Computed values

formula & space group & system & theory & remark & defect formation energy [eV] \\
\hline
LiCaN & P42/mmc & neutral N vacancy, 24-atom cell, from the pure elements & DFT (r2SCAN) & - & 3.4 \\
AlAs$_3$Ga$_6$P$_4$ & Imm2 & neutral arsenic on the gallium site (site 2 of 6), 28-atom simulation cell, with respect to the elemental phases & DFT (r2SCAN) & - & 2.7 \\
Fe$_2$Nb$_2$Y & I4/mmm & neutral interstitial nitrogen, 25-atom simulation cell, with respect to the elemental phases & hybrid DFT (HSE06) & doubtful: it includes the strain energy of another functional's geometry & -1.5 \\
P$_3$Rh$_4$Sr & P4/mmm & neutral rhodium monovacancy, 32-atom simulation cell, with respect to the elemental phases & DFT (PBEsol) & - & 2.1 \\
Cd$_5$Hg$_2$S$_6$Se & Imm2 & neutral cadmium on the mercury site (next to 4 S), 28-atom simulation cell, with respect to the elemental phases & r2SCAN+D3(BJ)-ATM & doubtful: it includes the strain energy of another functional's geometry & -1.2 \\
Mo$_2$S$_8$TaV & P$\bar{6}$m2 & neutral sulfur monovacancy (site 1 of 4), 36-atom simulation cell, with respect to the elemental phases & HSE06+D3(BJ) & doubtful: it includes the strain energy of another functional's geometry & 3.7 \\
Al$_2$La$_3$Mg & P$\bar{3}$m1 & neutral lanthanum monovacancy (next to 4 Al and 4 Mg), 48-atom simulation cell, with respect to the elemental phases & DFT (r2SCAN) & - & 1.3 \\
Zr2Mo3Si4 & P21/c & neutral Mo-on-Zr antisite, 36-atom cell, from the pure elements & PET-OMAD-S (machine-learned potential) & - & 2.3 \\
In6NP3As2 & Cm & neutral N-on-P antisite (site 2 of 3), 36-atom cell, from the pure elements & vdW-DF2 & doubtful: it includes the strain energy of another functional's geometry & 0.5 \\
BeCd4SSe4 & R3m & neutral Se vacancy (site 3 of 4), 40-atom cell, from the pure elements & PET-OMAD-S (machine-learned potential) & - & 2.6 \\
C$_2$SiTaTi$_2$ & P$\bar{3}$m1 & neutral silicon on the carbon site (next to 3 Ta and 3 Ti), 48-atom simulation cell, with respect to the elemental phases & r2SCAN+SOC & doubtful: it includes the strain energy of another functional's geometry & 4.2 \\
Be$_{12}$W & I4/mmm & neutral beryllium monovacancy (10-fold site), supercell of 52 atoms, under beryllium-rich conditions & DFT (PBEsol) & - & 1.6 \\
B$_6$NbTa$_2$ & P$\bar{3}$1m & neutral tantalum monovacancy, 27-atom simulation cell, with respect to the elemental phases & hybrid DFT (HSE06) & doubtful: it includes the strain energy of another functional's geometry & 1.1 \\
CoNi$_2$Pt$_2$ & I4mm & neutral platinum monovacancy (next to 4 Co, 4 Ni and 4 Pt), 25-atom simulation cell, with respect to the elemental phases & DFT (PBEsol) & - & 2.0 \\
As$_4$K$_7$Ta & Pmn2$_1$ & neutral arsenic monovacancy (6-fold site), 24-atom simulation cell, with respect to the elemental phases & hybrid DFT (HSE06) & - & 3.4 \\
HfO$_8$Ti$_2$W & C2/m & neutral tungsten on the titanium site, 36-atom simulation cell, with respect to the elemental phases & DFT (r2SCAN) & - & 4.4 \\